complex of one oxygen vacancy and 2 fluorine atoms near the a-SiO<sub>2</sub>/a-InGaZnO<sub>4</sub> interface, d<sub>int</sub> = 5.6 Å (in a-SiO<sub>2</sub>, from interface #1) by HISS (remark: one site in one model; the defect moves or rebonds away from this site; not checked against measurements) => binding energy of 2 F relative to free atoms (positive = bound), in charge state +2 before and after 4.54 eV, total binding energy with respect to 2 isolated F atoms (positive = stable), Fermi level at the a-InGaZnO<sub>4</sub> valence band edge 4.54 eV
an O vacancy with added 2 F near the interface of amorphous HfO2 on amorphous In3GaZn2O8, 0.5 Å into the amorphous In3GaZn2O8 from interface 2 by HSE (remark: one site in one model; not checked against measurements) => binding energy of 2 F relative to free atoms (positive = bound), in charge state 0 before and after 9.97 eV
complex of one oxygen vacancy and 2 fluorine atoms near the a-Al<sub>2</sub>O<sub>3</sub>/a-InGaZnO<sub>4</sub> interface, d<sub>int</sub> = 5.1 Å (in a-Al<sub>2</sub>O<sub>3</sub>, from interface #2) by r²SCAN (remark: one site in one model; not checked against measurements) => binding energy of 2 F relative to free atoms (positive = bound), in charge state 0 before and after 11.39 eV
complex of one oxygen vacancy and 2 fluorine atoms near the a-Al<sub>2</sub>O<sub>3</sub>/a-InGaZn<sub>4</sub>O<sub>7</sub> interface, d<sub>int</sub> = 1.0 Å (in a-InGaZn<sub>4</sub>O<sub>7</sub>, from interface #1) by HSE (remark: one site in one model; a lower structure may be missing; not checked against measurements) => total binding energy with respect to 2 isolated F atoms (positive = stable), Fermi level at the a-InGaZn<sub>4</sub>O<sub>7</sub> valence band edge 4.14 eV, energy released on binding 2 free F atoms, for E<sub>F</sub> at mid-gap of amorphous InGaZn<sub>4</sub>O<sub>7</sub> 6.61 eV, −ΔE for the capture of 2 free F atoms, E<sub>F</sub> at the CBM of a-InGaZn<sub>4</sub>O<sub>7</sub> 9.08 eV
an O vacancy with added 2 F near the interface of amorphous Al2O3 on amorphous In3GaZn2O8, 0.6 Å into the amorphous In3GaZn2O8 from interface 2 by r²SCAN (remark: one site in one model; not checked against measurements) => binding energy of 2 F relative to free atoms (positive = bound), in charge state 0 before and after 10.96 eV